According to r2SCAN+rVV10, the band of the Al-O stretch of OH bonded to two Al and Ru (2 modes per cell) at the reacting site after the step O-H* + Ru(EtCp)2 → O-Ru(EtCp)* + EtCpH on hydroxylated α-Al2O3(0001) (15.3 bridging OH/nm²) (supercell cross-section 1.4 nm²) (remark: the product may have lower forms; less sure, as it couples to atoms that were held) has a proportion of the band due to the named motion of 65 %.
At the r2SCAN+rVV10 level, the band of the Hf-O stretch of O bonded to three Hf (mixed with the antisymmetric Hf-O stretch of OH bonded to two Hf; antisymmetric Hf-O stretch of O bonded to three Hf; the higher in wavenumber of 2 such; one mode per cell) at the reacting site after the step O-H* + O-HfCl3* → (O)2HfCl2* + HCl (earlier: HfCl4 binds at O-H and loses Cl as HCl; one surface proton had also moved) on hydroxylated (001) surface of monoclinic HfO2 with 7.6 bridging OH groups per nm² (supercell cross-section 1.1 nm²) (remark: the product may have lower forms; less sure, as it couples to atoms that were held) shows a proportion of the band due to the named motion of 24 %.
At the r2SCAN+rVV10 level, the band of the skeletal bend at N bonded to two C and Sn (mixed with the Sn-N stretch of N bonded to two C and Sn; skeletal bend at Sn bonded to three N and O; one mode per cell) at the reacting site after the step O-SiMe3* + Sn(NMe2)4 → O-Sn(NMe2)3* + SiMe3(NMe2) (earlier: SiMe3(NMe2) binds at O-H and loses NMe2 as HNMe2) on α-cristobalite SiO2(101) with 4.9 single silanols per nm² (1.6 nm² cell) (remark: the product may have lower forms) shows a proportion of the band due to the named motion of 38 %.
According to r2SCAN+rVV10, the band of the Si-N stretch of NH2 bonded to Si (mixed with the Si-N stretch of NH2 bonded to Hf and Si; 2 modes per cell) at the reacting site before the step N-HfCl2(NH2)* + NH3 → N-HfCl(NH2)2* + HCl (earlier: HfCl4 binds at N-H and loses Cl as HCl, then NH3 replaces the grafted group's Cl with NH2, releasing HCl) on NH2/NH-terminated β-Si3N4(0001) (6.0 NH2 nm⁻², 6.0 NH nm⁻²) (supercell cross-section 1.5 nm²) (remark: less sure, as it couples to atoms that were held) has a proportion of the band due to the named motion of 42 %.
At the r2SCAN+rVV10 level, the band of the skeletal bend at CH bonded to two C and Co (the higher in wavenumber of 2 such; 2 modes per cell) at the reacting site after the step aniline → NHPh* + H* (aniline dissociates at a bond to H) on bare Co(0001) surface (supercell cross-section 0.8 nm²) (remark: the product may have lower forms) shows a proportion of the band due to the named motion of 34 %.
According to r2SCAN+rVV10, the band of the Hf-O stretch of OH bonded to Hf and Zr (mixed with the bend of OH bonded to Hf and Zr; Hf-O stretch of O bonded to Hf and two Zr; one mode per cell) at the reacting site after the step O-H* + HfCl4 → O-HfCl3* + HCl on hydroxylated (-111) surface of monoclinic ZrO2 with 4.5 bridging OH groups per nm² (supercell cross-section 1.3 nm²) (remark: the product may have lower forms; less sure, as it couples to atoms that were held) has a proportion of the band due to the named motion of 31 %.
According to r2SCAN+rVV10, the band of the rock of NH2 bonded to Al (6 modes per cell) at the reacting site before the step N-H* + MoO2Cl2 → N-MoO2Cl* + HCl on AlN(10-10) with NH2 and H coadsorbed one per site on all first-layer Al and N atoms respectively (supercell cross-section 0.9 nm²) has a proportion of the band due to the named motion of 68 %.
At the r2SCAN+rVV10 level, the band of the bend of CH bonded to two C and Ru (mixed with the C-C stretch of CH bonded to two C and Ru; the highest in wavenumber of 7 such; 2 modes per cell) at the reacting site after the step RuCp2 → Ru(C5H5)* + C5H5* on Ru(0001) with hcp-site O at one-quarter-monolayer coverage in a (2×2) arrangement (supercell cross-section 1.0 nm²) (remark: the product may have lower forms) shows a proportion of the band due to the named motion of 61 %.
At the r2SCAN+rVV10 level, the band of the antisymmetric deformation of CH3 bonded to Si (mixed with the antisymmetric deformation of CH3 bonded to N; 7 modes per cell) at the reacting site after the step SiMe3(NMe2) → SiMe3* + NMe2* on bare InP(110) (supercell cross-section 1.5 nm²) (remark: the product may have lower forms) shows a proportion of the band due to the named motion of 80 %.
According to r2SCAN+rVV10, the band of the skeletal bend at C bonded to four Si (mixed with the motion of the slab's own bonds; symmetric Si-C stretch of C bonded to four Si; one mode per cell) at the reacting site after the step Si2H6(g) → Si2H5* + H* (at the two atoms of one dimer (bare Si and bare C)) on Si(001)-2×1 surface without adsorbates (supercell cross-section 2.4 nm²) (remark: the product may have lower forms) has a proportion of the band due to the named motion of 38 %.
At the r2SCAN+rVV10 level, the band of the skeletal bend at C bonded to two C, Mo and N (mixed with the symmetric Mo-N stretch of NH bonded to C and two Mo; the 3rd highest in wavenumber of 3 such; one mode per cell) at the reacting site after the step aniline → NHPh* + H* (aniline dissociates at a bond to H) on bare Mo(110) surface (supercell cross-section 1.1 nm²) (remark: the product may have lower forms) shows a proportion of the band due to the named motion of 26 %.
At the r2SCAN+rVV10 level, the band of the bend of OH bonded to two Zn (mixed with the bend of OH bonded to Ga; the higher in wavenumber of 2 such; one mode per cell) at the reacting site before the step O-H* + O-AlMe2* → (O)2AlMe* + CH4 (earlier: AlMe3 monomer binds at O-H and loses Me as CH4) on amorphous InGaZnO4 slab bearing 6.9 OH per square nanometer of surface (supercell cross-section 1.2 nm²) (remark: one small patch, and a learned potential made the glass; noisy force constants) shows a proportion of the band due to the named motion of 50 %.
According to r2SCAN+rVV10, the band of the skeletal bend at CH bonded to two C and two Ta (mixed with the symmetric Ta-C stretch of CH bonded to two C and two Ta; the lower in wavenumber of 2 such; 2 modes per cell) at the reacting site after the step RuCp2 → Ru(C5H5)* + C5H5* on bare Ta(110) surface (supercell cross-section 1.2 nm²) (remark: the product may have lower forms) has a proportion of the band due to the named motion of 53 %.
According to r2SCAN+rVV10, the band of the bend of CH bonded to two C and Pt (mixed with the C-C stretch of CH bonded to two C and Pt; the highest in wavenumber of 6 such; one mode per cell) at the reacting site after the step Pt(MeCp)Me3 → C9H15Pt* + H* (Pt(MeCp)Me3 dissociates at a C-H bond of the ring's methyl) on Ir(111) covered by a quarter monolayer of fcc-hollow O in a (2×2) structure (supercell cross-section 1.0 nm²) (remark: the product may have lower forms) has a proportion of the band due to the named motion of 59 %.
According to r2SCAN+rVV10, the band of the torsion of CH3 bonded to C (mixed with the motion of the slab's own bonds; one mode per cell) at the reacting site after the step Si-H* + Hf(NEtMe)4 → Si-Hf(NEtMe)3* + HNEtMe on H-terminated Si0.5Ge0.5(100)-(2×1) (one H per dimer atom) (supercell cross-section 1.2 nm²) (remark: one random arrangement of the alloy; the product may have lower forms; less sure, as it couples to atoms that were held) has a proportion of the band due to the named motion of 33 %.
At the r2SCAN+rVV10 level, the band of the Hf-O stretch of OH bonded to Hf and two La (mixed with the skeletal bend at La bonded to eight O; one mode per cell) at the reacting site after the step O-HfCl3* + H2O → O-HfCl2(OH)* + HCl (earlier: HfCl4 binds at O-H and loses Cl as HCl) on hydroxylated hexagonal La2O3(0001) surface with 10.0 OH/nm² (supercell cross-section 1.2 nm²) (remark: one of several forms of this termination; the product may have lower forms; less sure, as it couples to atoms that were held) shows a proportion of the band due to the named motion of 39 %.
According to r2SCAN+rVV10, the band of the bend of CH bonded to two C and Ru (mixed with the C-C stretch of CH bonded to two C and Ru; the highest in wavenumber of 6 such; 2 modes per cell) at the reacting site after the step RuCp2 → Ru(C5H5)* + C5H5* on bare Cu(111) surface (supercell cross-section 0.9 nm²) (remark: the product may have lower forms) has a proportion of the band due to the named motion of 54 %.